Simulation summary

[WC] zirconium tantalum carbide ZrTaC2 (P4/mmm) (remark: doubtful: it includes the strain energy of another functional's geometry): ZrC–TaC mixing energy (Fm-3m endmembers as reference) = -5.313 meV per atom